Within r2SCAN+rVV10, tris(dimethylamino)silane adsorbed on a full inhibitor layer of butanethiol (bound by BuSH → C4H9S* + ½ H2; 6.1 per nm²) on clean Cu(111) (A = 1.48 nm² per cell) is found to have a shortest distance from the molecule's Si to an inhibitor's H of 3.07 angstrom, a h(Si) of the precursor above the uppermost heavy atom of the unperturbed layer of 3.0 angstrom and an adsorbate net charge from Bader analysis of 0.01 e.
The reaction Si(nPr)Cl3 → Si(nPr)Cl2* + Cl* (Si(nPr)Cl3 = trichloro(propyl)silane) on non-crystalline HfO₂ with 6.7 surface OH groups per square nanometer (A = 1.19 nm² per cell) was studied in r2SCAN+rVV10 (remark: not checked against measurements; one patch of a glass that a learned potential made; other bonds change too), where its energy of the adsorbed products relative to the separated reactants equals -1.77 eV.
Within r2SCAN+rVV10, tricarbonyl(trimethylenemethane)ruthenium adsorbed on a full inhibitor layer of phenol (bound by phenol → C6H5O* + ½ H2; 5.6 per nm²) on bare TiN(100) (1.78 nm² cell) is found to have a shortest distance from the molecule's C to an inhibitor's H of 2.62 angstrom, a h(Ru) of the precursor above the uppermost heavy atom of the unperturbed layer of 4.0 angstrom and an adsorbate net charge from Bader analysis of -0.01 e.
Within transition-state theory on ωB97M-V//r2SCAN+rVV10, the reaction [C4H12NSi]* + RuCpEt(CO)2 → [C4H12NSi]Ru(C5H5)Et(CO)* + CO (RuCpEt(CO)2 = dicarbonyl(cyclopentadienyl)(ethyl)ruthenium) at a full inhibitor layer of bis(dimethylamino)dimethylsilane (bound by SiMe2(NMe2)2 + H* → SiC4H12N* + C2H7N; 2.1 per nm²) on non-crystalline SiO₂ with 4.1 surface OH groups per square nanometer (at a gas pressure of 10 Pa, in a 1.45 nm² simulation cell) (remark: not checked against measurements; from a constrained structure, not a true saddle; one patch of a glass that a learned potential made; the slab has a lower form; with estimated vibrations) is found to have a log10 of the forward rate constant from the adsorbed state (s⁻¹) at 250 °C of -10.6.
Within transition-state theory on rev-vdW-DF2//r2SCAN+rVV10, the reaction Ru(tmm)(CO)3 → Ru(tmm)(CO)2* + CO* (Ru(tmm)(CO)3 = tricarbonyl(trimethylenemethane)ruthenium) at a full inhibitor layer of imidazole (bound by imidazole → C3H3N2* + ½ H2; 4.4 per nm²) on clean Ru(0001) (at a gas pressure of 10 Pa, in a 1.57 nm² simulation cell) (remark: not checked against measurements; a spectator ligand has slipped on or left its metal; the inhibitors move aside, over an unknown barrier; with estimated vibrations) is found to have a log10 of the forward rate constant from the adsorbed state (s⁻¹) at 250 °C of -11.2.
The reaction ZrCp(NMe2)3 → Zr(C5H5)(NMe2)2* + NMe2* (ZrCp(NMe2)3 = (cyclopentadienyl)tris(dimethylamido)zirconium) at a full inhibitor layer of butanethiol (bound by BuSH → C4H9S* + ½ H2; 6.1 per nm²) on clean W(110) (at a gas pressure of 10 Pa, in a 1.48 nm² simulation cell) was studied in transition-state theory on rev-vdW-DF2//r2SCAN+rVV10 (remark: not checked against measurements; a surface atom is drawn up, over an unknown barrier; from a constrained structure, not a true saddle; with estimated vibrations), where its log10 of the forward rate constant from the adsorbed state (s⁻¹) at 250 °C equals -87.8.
Within optB88-vdW//r2SCAN+rVV10, the reaction Hf(NMe2)4 → Hf(NMe2)3* + NMe2* (Hf(NMe2)4 = tetrakis(dimethylamido)hafnium) at a full inhibitor layer of butylphosphonic acid (bound by BuPO3H2 → PC4H10O3* + H*; 3.8 per nm²) on bare (001) face of TiSi₂ in the C54 structure (Strukturbericht notation) (A = 1.57 nm² per cell) (remark: not checked against measurements; from a constrained structure, not a true saddle; the slab has a lower form; the top may be a constrained point on the way into the layer) is found to have a transition-state energy referenced to the reactants at infinite separation of 1.00 eV, a transition-state energy relative to the adsorbed state of 2.15 eV and an inhibitor-induced shift in transition-state energy (inhibited minus uninhibited surface, each at its best site) of 3.71 eV.
Within r2SCAN+rVV10, the reaction MoOCl3* + H2 → MoHCl3(OH)* on disordered RuO2 layer on Ru(0001), with 3.8 OH per nm² (a model of ruthenium's native oxide), carrying the product of O-H* + MoOCl4 → O-MoOCl3* + HCl (A = 1.57 nm² per cell) (remark: one patch of a glass that a learned potential made) is found to have a H–O separation at the saddle point for the bond that forms of 1.27 angstrom, a Mo–H separation at the saddle point for the bond that forms of 1.95 angstrom, a H-H separation in the transition state, bond broken in the reaction of 0.97 angstrom and a lower bound on the saddle-point imaginary frequency of 1250 1/cm.